DFT results

amorphous phase of GeO2, one Ar atom, site of lowest insertion energy in one supercell, nearest atom of the unperturbed glass 3.15 Å from its center, tightest contact Ar–O 3.17 Å, thermal motion neglected by r2SCAN+rVV10 (remark: a learned potential made the glass) → Ar Bader charge 0.00 e, largest shift in position of a host atom 0.03 Å, E_strain (glass) 0.00 eV
amorphous phase of TiSi2O6, one Ar atom, at one cell's bottleneck, in a ring of 1 Ti, 7 Si and 8 O atoms, centred 1.75 Å from the nearest atom of the undisturbed glass, closest contact Ar to O 2.66 Å, at the transition state by r2SCAN+rVV10 (remark: a learned potential made the glass) → Ar Bader charge -0.01 e, largest shift in position of a host atom 1.11 Å, E_strain (glass) 0.56 eV
amorphous ZrSiO4, one Ar atom, at one cell's lowest site, centred 2.42 Å from the nearest atom of the undisturbed glass, closest contact Ar to O 2.74 Å, at rest by r2SCAN+rVV10 (remark: a learned potential made the glass) → Ar Bader charge -0.01 e, largest shift in position of a host atom 0.34 Å, E_strain (glass) 0.16 eV
RuO2 in P42/mnm, Ar trapped at a vacancy of Ru, Ar next to 6 O by DFT (r2SCAN) (remark: run without spin, though r2SCAN would give the crystal moments) → Bader charge on Ar 0.19 e, V_Bader(Ar) 15.9 Å^3
one argon atom introduced into the amorphous WSi2 structure, in one cell, at the highest saddle of the easiest endless path, with nearby atoms Si 2.39, W 2.39, Si 2.80 Å away by DFT (r2SCAN) (remark: a learned potential made the glass) → Ar Bader charge -0.21 e, approximate V̄_Ar per atom 28.2 Å^3, maximum host-atom displacement (Si atom) 1.41 Å
an extra Ar atom in amorphous Ti35Si22N43, in one cell, at the most stable site, with nearby atoms Ti 2.62, N 2.65, Si 2.72, N 2.75, N 2.77, Ti 2.99, Ti 3.00, N 3.01, Ti 3.10, Ti 3.26 Å away by DFT (r2SCAN) (remark: a most stable site has a host atom moved to another place, and a lower one may have been missed; a learned potential made the glass) → Ar Bader charge -0.09 e, approximate V̄_Ar per atom 13.5 Å^3, ΔM_tot upon adding one Ar atom -2.04 Bohr magnetons, maximum host-atom displacement (Si atom) 2.26 Å
RhSi in Pnma, Ar trapped at a vacancy of Si, Ar next to 6 Rh and 4 Si by DFT (r2SCAN) → Bader charge on Ar -0.10 e, V_Bader(Ar) 14.5 Å^3
amorphous phase of As2Se3, one Ar atom, site of lowest insertion energy in one supercell, nearest atom of the unperturbed glass 2.85 Å from its center, tightest contact Ar–As 3.40 Å, thermal motion neglected by r2SCAN+rVV10 (remark: a learned potential made the glass) → Ar Bader charge -0.04 e, largest shift in position of a host atom 0.74 Å, E_strain (glass) 0.09 eV